transition-state theory on rev-vdW-DF2//r2SCAN+rVV10 (no better than guessing on published processes) gives the initial uptake of RuO4 after the inhibitor 1,3-dimethylimidazol-2-ylidene (100 Pa; a full layer wherever it stays) on bare TiN(100) versus amorphous SiO2 with 4.1 OH per nm² (precursor at 10 Pa) (remark: this method missed its lab check on sticking probabilities; first steps on ideal surfaces, not a film's selectivity; one patch of a glass that a learned potential made; the slab has a lower form; this approach missed its lab check on selectivity; uptake on SiO2 may be too high; uptake on TiN(100) is rough) a log10 of the uptake rate on TiN(100) over that on SiO2 at 150 °C of 11.0 and a log10 of the uptake rate on TiN(100) over that on SiO2 at 250 °C of 9.6.